{"compound": "bare Rh(111)", "system": "ordered monolayer of the phosphonic acid C6H7O3P (R-PO(OH)2 → RPO3H* + ½ H2, R = phenyl), 4.02 molecules per nm², 2 per cell", "method": "rev-vdW-DF2", "remark": "this kind of calculation missed its lab check; such changes were mostly too negative", "change in work function on coating [eV]": -1.72}
{"compound": "hydroxyl-terminated α-Al2O3(1-102) (4.1 terminal + 4.1 bridging OH per nm²)", "system": "ordered monolayer of the aminosilane C10H17NSi (O-H* + R-SiMe2(NMe2) → O-SiMe2R* + HNMe2, R = phenyl), 2.74 molecules/nm², 2 per cell", "method": "optB88-vdW on rev-vdW-DF2 geometries", "remark": "this kind of calculation missed its lab check; such changes were mostly too negative", "change in work function on coating (the step in the vacuum level, with no band bending) [eV]": 0.11}
{"compound": "clean h-La2O3(0001) surface", "system": "ordered monolayer of the sulfonic acid C6H6O3S (R-SO3H → RSO3* + H*, R = phenyl, H* on a surface anion), 3.74 molecules/nm², 2 per cell", "method": "rev-vdW-DF2", "remark": "this kind of calculation missed its lab check; such changes were mostly too negative; includes a rearrangement of the surface", "change in work function on coating (the step in the vacuum level, with no band bending) [eV]": -1.03}
{"compound": "(111) face of bare iridium", "system": "ordered monolayer of the thiol C6H5F9S (R-SH → RS* + ½ H2, R = 1H,1H,2H,2H-perfluorohexyl), 2.24 molecules/nm², 1 per cell", "method": "rev-vdW-DF2", "remark": "this kind of calculation missed its lab check; such changes were mostly too negative", "change in work function on coating [eV]": -0.49}
{"compound": "β-Ga2O3, clean (010) surface", "system": "ordered monolayer of the thiol C8H18S (R-SH → RS* + H*, R = octyl, H* on a surface anion), 4.37 molecules/nm², 3 per cell", "method": "optB88-vdW on rev-vdW-DF2 geometries", "remark": "this kind of calculation missed its lab check; such changes were mostly too negative", "change in work function on coating (the step in the vacuum level, with no band bending) [eV]": -1.44}
{"compound": "bare Ta(110)", "system": "ordered monolayer of the phosphonic acid C4H11O3P (R-PO(OH)2 → RPO3* + H2, R = butyl), 5.21 molecules per nm², 2 per cell", "method": "r²SCAN+rVV10 on rev-vdW-DF2 geometries", "remark": "this kind of calculation missed its lab check; such changes were mostly too negative", "change in work function on coating [eV]": -3.14}
{"compound": "bare rutile TiO2(110)", "system": "ordered monolayer of the thiol C6HF5S (R-SH → RS* + H*, R = pentafluorophenyl, H* on a surface anion), 3.49 molecules per nm², 2 per cell", "method": "BEEF-vdW on rev-vdW-DF2 geometries", "remark": "this kind of calculation missed its lab check; sensitive to the slab's thickness; such changes were mostly too negative; not every molecule is bonded to the surface; protons moved, so the layer isn't quite the equation's product", "change in work function on coating (the step in the vacuum level, with no band bending) [eV]": 0.78}
{"compound": "bare (100)-oriented TiN surface", "system": "ordered monolayer of the phosphonic acid C7H9O3P (R-PO(OH)2 → RPO3H* + ½ H2, R = benzyl), 3.2 molecules/nm², 2 per cell", "method": "r²SCAN+rVV10 on rev-vdW-DF2 geometries", "remark": "this kind of calculation missed its lab check; such changes were mostly too negative", "change in work function on coating [eV]": 0.60}